| crystal | case | theory | remark | ε(0/-1) − E_VBM, a-InGa₃Zn₂O₈ [eV] |
|---|---|---|---|---|
| oxygen interstitial near the heterointerface of an amorphous HfO₂ film on amorphous InGa₃Zn₂O₈ | 0.4 Å into the amorphous InGa3Zn2O8 from interface 2, bonded to 1 Ga + 1 Hf + 1 O at charge 0, bonded to 1 Ga + 2 Hf + 1 Zn at charge -2 | HISS | one site in one model; a metastable level in HSE06; the glass itself may hold the carrier; the same calculation in HSE06 missed its lab check | 2.91 |